* orthorhombic Pmc2₁ MgZnO2 with Ce at 2.6×10²¹ cm⁻³ on 12.5% of Mg sites, neutral dopants arranged periodically in an ordered alloy, fixed undoped r2SCAN cell, without spin-orbit interaction: r2SCAN meta-GGA (remark: the same calculation in HSE06 missed its lab check) computed bandgap shift of the undoped host with the same number of added electrons and a uniform compensating background -0.062 eV, optical band gap widening (undoped host, same electron concentration, jellium background) 1.539 eV, optical effective mass of the undoped host with the same number of electrons added in a jellium background 0.599 mₑ, Drude plasma frequency of the pristine host with the same electron concentration and a uniform compensating background 2.47 eV
* Si-substituted GaAlAs2 (P-4m2, 3.12% of Al atoms replaced, dopant density 3.4×10²⁰ cm⁻³), neutral dopants arranged periodically in an ordered alloy, fixed undoped r2SCAN cell, without spin-orbit interaction: LAK on r²SCAN geometries (remark: the same calculation in HSE06 missed its lab check) computed bandgap shift of the undoped host with the same number of added electrons and a uniform compensating background -0.002 eV
* rutile GeO2 (P42/mnm) with F on 2.08% of the O sites (1.5×10²¹ cm⁻³), periodic array of neutral dopants, at the undoped r2SCAN lattice, no spin-orbit coupling: TASK on r²SCAN geometries (remark: the same calculation in HSE06 missed its lab check) computed bandgap shift of the undoped host with the same number of added electrons and a uniform compensating background -0.013 eV, optical band gap widening (undoped host, same electron concentration, jellium background) 1.449 eV, optical effective mass of the undoped host with the same number of electrons added in a jellium background 0.499 mₑ, Drude plasma frequency of the pristine host with the same electron concentration and a uniform compensating background 2.03 eV
* 2H-MoS2 (P63/mmc) with Cl on 6.25% of the S sites (2.3×10²¹ cm⁻³), bulk layered crystal, periodic array of neutral dopants, at the undoped r2SCAN+rVV10 lattice, site symmetry 3m, no spin-orbit coupling: HSE06 on r²SCAN+rVV10 geometries (remark: this method missed its lab check; another form is close in energy, and other methods may prefer it) computed bandgap shift of the undoped host with the same number of added electrons and a uniform compensating background -0.022 eV, optical effective mass of the undoped host with the same number of electrons added in a jellium background 0.768 mₑ, Drude plasma frequency of the pristine host with the same electron concentration and a uniform compensating background 2.03 eV
* heavily doped InGaZnO4 (R3m) in which 1.4×10²¹ scandium atoms per cm³ replace 11.1% of the zinc atoms, Ga and Zn on separate crystal planes, periodically arranged neutral dopants, cell fixed to the undoped r2SCAN one, spin-orbit interaction omitted: r2SCAN meta-GGA (remark: the same calculation in HSE06 missed its lab check) computed bandgap shift of the undoped host with the same number of added electrons and a uniform compensating background -0.002 eV, optical band gap widening (undoped host, same electron concentration, jellium background) 1.355 eV, optical effective mass of the undoped host with the same number of electrons added in a jellium background 0.465 mₑ, Drude plasma frequency of the pristine host with the same electron concentration and a uniform compensating background 2.01 eV
* bulk GaSb (F-43m) in which 3.12% of the antimony sites are occupied by silicon (impurity density 5.5×10²⁰ cm⁻³), regular array of uncharged dopant atoms, r2SCAN+rVV10-optimized cell of the undoped host, spin-orbit effects omitted: TASK on r²SCAN geometries (remark: the same calculation in HSE06 missed its lab check) computed band gap change of the undoped host at the same hole concentration in a jellium background 0.001 eV, upward shift of the absorption onset energy (pristine host, same hole density, uniform neutralising background) 0.505 eV, hole optical effective mass (undoped host, same hole concentration, jellium background) 0.307 mₑ, bare plasma energy of the undoped host with the same number of holes in jellium 1.57 eV
* In:MgZnO2 (Pmc2₁) at [In] = 6.6×10²⁰ cm⁻³, i.e. 3.12% of the Mg sites, neutral dopants arranged periodically in an ordered alloy, fixed undoped r2SCAN cell, without spin-orbit interaction: TASK on r²SCAN geometries (remark: the same calculation in HSE06 missed its lab check) computed bandgap shift of the undoped host with the same number of added electrons and a uniform compensating background -0.048 eV, optical band gap widening (undoped host, same electron concentration, jellium background) 0.652 eV, optical effective mass of the undoped host with the same number of electrons added in a jellium background 0.456 mₑ, Drude plasma frequency of the pristine host with the same electron concentration and a uniform compensating background 1.41 eV
* Ge-doped BAs (F-43m, 3.12% of As sites substituted, 1.1×10²¹ cm⁻³), periodic charge-neutral doping, pristine r2SCAN lattice constants, SOC not included: LAK on r²SCAN geometries (remark: the same calculation in HSE06 missed its lab check) computed band gap change of the undoped host at the same hole concentration in a jellium background 0.018 eV, hole optical effective mass (undoped host, same hole concentration, jellium background) 0.358 mₑ, bare plasma energy of the undoped host with the same number of holes in jellium 2.10 eV
* bulk SiGe (F-43m) in which 3.12% of the silicon sites are occupied by beryllium (impurity density 7.3×10²⁰ cm⁻³), neutral dopants arranged periodically in an ordered alloy, fixed undoped r2SCAN cell, without spin-orbit interaction: r2SCAN meta-GGA (remark: the same calculation in HSE06 missed its lab check) computed band gap change of the undoped host at the same hole concentration in a jellium background 0.032 eV, hole optical effective mass (undoped host, same hole concentration, jellium background) 0.349 mₑ, bare plasma energy of the undoped host with the same number of holes in jellium 2.41 eV
* cubic BN (F-43m) with Sn on 1.56% of the B sites (1.3×10²¹ cm⁻³), periodic array of neutral dopants, at the undoped r2SCAN lattice, no spin-orbit coupling: HSE06 on r²SCAN geometries (remark: this method missed its lab check) computed bandgap shift of the undoped host with the same number of added electrons and a uniform compensating background -0.063 eV, optical effective mass of the undoped host with the same number of electrons added in a jellium background 0.400 mₑ, Drude plasma frequency of the pristine host with the same electron concentration and a uniform compensating background 2.14 eV
* bulk CdTe (F-43m) in which 6.25% of the tellurium sites are occupied by chlorine (impurity density 9.0×10²⁰ cm⁻³), regular array of uncharged dopant atoms, r2SCAN+rVV10-optimized cell of the undoped host, spin-orbit effects omitted: TASK on r²SCAN geometries (remark: the same calculation in HSE06 missed its lab check) computed bandgap shift of the undoped host with the same number of added electrons and a uniform compensating background -0.057 eV
* InN (hexagonal, P63mc) with 6.25% Si occupancy on the In site (2.0×10²¹ cm⁻³), periodic charge-neutral doping, pristine r2SCAN lattice constants, SOC not included: HSE06 on r²SCAN geometries (remark: this method missed its lab check) computed bandgap shift of the undoped host with the same number of added electrons and a uniform compensating background -0.182 eV, optical band gap widening (undoped host, same electron concentration, jellium background) 2.281 eV, optical effective mass of the undoped host with the same number of electrons added in a jellium background 0.514 mₑ, Drude plasma frequency of the pristine host with the same electron concentration and a uniform compensating background 2.32 eV